Computed values

According to rev-vdW-DF2//r²SCAN+rVV10, H2 adsorbed on a full inhibitor layer of CF3COOH (bound by CF3COOH + OH* → C2O2F3* + H2O; 0.7 per nm²) on amorphous SiO2 with a methylated surface, used as a model of SiOCH, having 2.8 Si-CH3 and 1.4 OH per square nanometer (1.45 nm² periodic slab model) (remark: r2SCAN+rVV10 missed its lab check on layers' densities and losses; one patch of a glass that a learned potential made; the slab may have a lower form) has a molecular adsorption energy (negative if bound) of -0.10 eV.